Q: What does r2SCAN+rVV10//rev-vdW-DF2 give for Al(CH3)2Cl* → Al(CH3)Cl* + CH3* on the Al/Sc-terminated Al3Sc(111) surface with 16.4 preadsorbed Al atoms/nm² (in-plane cell area 1.16 nm²) (remark: the same calculation in rev-vdW-DF2 missed its lab check on clean surfaces' barriers; the saddle has no imaginary mode on a rigid slab; the surface itself rearranges; it binds differently on the clean surface)?
A: The coverage-induced shift of the transition-state energy from its clean-surface value, both relative to the gas phase is 0.03 eV.